Calculated properties

When a neutral O vacancy (site 3 of 4) in Hf2TaNbO8 (Cmm2) (24-atom cell) is calculated with HSE12 (remark: doubtful: the average over energy may be far from the value at the Fermi level itself, and can even change the other way), the density of states N(E) averaged over approximately EF ± 0.4 eV is 0.126 states/eV per atom.